Simulation summary

With DFT-PBEsol, we obtain for the (10-16) facet of Ti5AuN4 (space group P63/mmc) a work function of 4.09 eV.
With r2SCAN+rVV10, we obtain for Pr5Ge2Te2 (space group Cmce) an energy of formation of -1.26 eV per atom.